Calculated properties

Formula & Space group & System & Theory & Remark & Hole effective mass (harmonic mean over directions) [m_0] \\
\hline
Rb$_{2}$Te & P6$_{3}$/mmc & under 1.5 GPa & vdW-DF-cx & - & 0.414 \\
LiCsH$_{4}$SO$_{5}$ & Cm & - & r2SCAN+rVV10 & doubtful & 3.173 \\
InGa3Al2As6 & P3m1 & +0.5% biaxial strain in the (11-20) plane & r2SCAN+rVV10 & - & 0.209 \\
Na3InF6 & Fm-3m & - & GGA-PBEsol & doubtful & 2.864 \\